We ran rMS-RPBEl on Hf₂ZrGa₃Al₆ [Fmmm, #69] and found that its mean density of states in a window of roughly ±0.4 eV centred on EF is 0.313 states/eV per atom.
We ran BEEF-vdW on NiPt₂Cu₂Ga [P2/m, #10] and found that its mean density of states in a window of roughly ±0.4 eV centred on EF is 0.539 states/eV per atom and its mixing enthalpy with respect to Cmmm Ni₃Cu₂Ga and Cmmm Pt₃Cu₂Ga is -17.05 meV per atom.
We ran LDA on LaGa₂Al₂ [Fmmm, #69] and found that its mean density of states in a window of roughly ±0.4 eV centred on EF is 0.408 states/eV per atom.
When La₂Co₂RhNi [C2/m, #12] is calculated with r2SCAN (remark: doubtful: it relaxed to a cell whose proportions differ from the given one's by over 8%), the mean density of states in a window of roughly ±0.4 eV centred on EF is 0.703 states/eV per atom, the spin polarization near EF is -29.99 %, the maximum zone-centre phonon frequency ω_max of the modelled cell is 236.9 cm-1, the maximum atom-resolved spin moment is 1.595 Bohr magnetons and the mixing enthalpy with respect to R3̄m La₂Rh₃Ni and R3̄m La₂Co₃Ni is 7.587 meV per atom.
We ran LDA on Hf₂ZrTe₅Se [Cm, #8] and found that its mean density of states in a window of roughly ±0.4 eV centred on EF is 0.285 states/eV per atom.
We ran r2SCAN+SOC on Mg₃Ta₂NbN₆ [C2/m, #12] and found that its mean density of states in a window of roughly ±0.4 eV centred on EF is 0.307 states/eV per atom and its mixing enthalpy with respect to R3̄m MgTaN₂ and R3̄m MgNbN₂ is -5.711 meV per atom.
When MgZn₂Sb₂ [C2/m, #12] is calculated with HSE06, the mean density of states in a window of roughly ±0.4 eV centred on EF is 0.103 states/eV per atom.
We ran r2SCAN+SOC on Ga4P3N [Pm-3m] and found that its mean density of states in a window of roughly ±0.4 eV centred on EF is 0.425 states/eV per atom.
We ran HSE06 on Mo₂RuIr₅Al₄ [I4/mmm, #139] (+0.8% uniaxial strain along [100]) and found that its mean density of states in a window of roughly ±0.4 eV centred on EF is 0.206 states/eV per atom, its strain energy is 1.122 meV per atom and its stress along the uniaxial loading direction (positive for tension) is 3.181 GPa.
When Sn₃TiS₇Te [P3m1, #156] is calculated with optB86b-vdW, the mean density of states in a window of roughly ±0.4 eV centred on EF is 0.220 states/eV per atom.
We ran MS2 on Sn4Pb2SiC [I-4] and found that its mean density of states in a window of roughly ±0.4 eV centred on EF is 0.195 states/eV per atom.
We ran HSE06 on In4SnPb3 [C222] and found that its mean density of states in a window of roughly ±0.4 eV centred on EF is 0.442 states/eV per atom and its mixing enthalpy with respect to I41/amd InSn and I41/amd InPb is 2.172 meV per atom.
When LaYPd2 [Pm] is calculated with rVV10+U, the mean density of states in a window of roughly ±0.4 eV centred on EF is 0.720 states/eV per atom.
When VIr [C2/m, #12] is calculated with HSE12s, the mean density of states in a window of roughly ±0.4 eV centred on EF is 0.788 states/eV per atom.
We ran HSE06 on TaAu2 [P6/mmm] and found that its mean density of states in a window of roughly ±0.4 eV centred on EF is 0.235 states/eV per atom and its maximum zone-centre phonon frequency ω_max of the modelled cell is 178.1 cm-1.
We ran r2SCAN on NbCo₅ [Cmmm, #65] and found that its mean density of states in a window of roughly ±0.4 eV centred on EF is 0.767 states/eV per atom, its spin polarization near EF is -48.77 %, its maximum zone-centre phonon frequency ω_max of the modelled cell is 285.4 cm-1 and its maximum atom-resolved spin moment is 1.761 Bohr magnetons.
We ran LDA on Al₆TeSe₅ [C2/m, #12] and found that its mean density of states in a window of roughly ±0.4 eV centred on EF is 0.386 states/eV per atom and its mixing enthalpy with respect to Fm3̄m AlTe and Fm3̄m AlSe is 10.58 meV per atom.
When NbPtAl₂ [Cmmm, #65] is calculated with SOGGA, the mean density of states in a window of roughly ±0.4 eV centred on EF is 0.454 states/eV per atom.
When AlB2-type manganese diboride [P6/mmm, #191] (+2.25% shear strain between [0001] and [11-20]) is calculated with PBEsol, the mean density of states in a window of roughly ±0.4 eV centred on EF is 0.272 states/eV per atom, the maximum zone-centre phonon frequency ω_max of the modelled cell is 902.3 cm-1, the strain energy is 1.801 meV per atom and the stress in shear is 3.460 GPa.
We ran MS1 on LaPdIn₂ [Fm3̄m, #225] and found that its mean density of states in a window of roughly ±0.4 eV centred on EF is 0.471 states/eV per atom.
When Y₃Zr₂TiN₆ [C2/m, #12] is calculated with r2SCAN, the mean density of states in a window of roughly ±0.4 eV centred on EF is 0.293 states/eV per atom, the maximum zone-centre phonon frequency ω_max of the modelled cell is 574.8 cm-1 and the mixing enthalpy with respect to R3̄m YTiN₂ and R3̄m YZrN₂ is 12.86 meV per atom.
When TiRu₃O₈ [Immm, #71] is calculated with optB88-vdW, the mean density of states in a window of roughly ±0.4 eV centred on EF is 0.619 states/eV per atom.
When Ga₂B₄As₃N₃ [P3m1, #156] is calculated with HSE06, the mean density of states in a window of roughly ±0.4 eV centred on EF is 0.109 states/eV per atom.
We ran HSE06 on CaMg₃La₂ [P4/mmm, #123] and found that its mean density of states in a window of roughly ±0.4 eV centred on EF is 0.746 states/eV per atom and its maximum zone-centre phonon frequency ω_max of the modelled cell is 203.6 cm-1.